| compound | system | theory | hydrogen–oxygen distance for the bond that the reaction forms [Å] | Mayer bond order for the hydrogen–oxygen bond established in the course of the reaction |
|---|---|---|---|---|
| reactant complex of the gas-phase protolysis Cu(P(CH3)3)(acac) + N2H4 → Cu(P(CH3)3)(NH2NH) + Hacac | singlet; Hacac: acetylacetone (enol), acac: acetylacetonate | ωB97X-D3(BJ) | 2.10 | 0.04 |
| reactant complex of the gas-phase silylation Co(acac)2 + SiHCl3 → Co(SiCl3)(acac) + Hacac | quartet; Hacac: acetylacetone (enol), acac: acetylacetonate | ωB97X-D3(BJ) | 2.62 | 0.00 |